Computed values

According to DFT (PBEsol), Cs2 Te2 Zn1 in P4₂/mcm has a density of 4.73 g/cm³ and an energy above competing phases of 29 meV/atom.